DFT results

crystal, symmetry, theory, me* [m₀]
InAl7N5P3, Pm, r2SCAN+D3(BJ), 0.32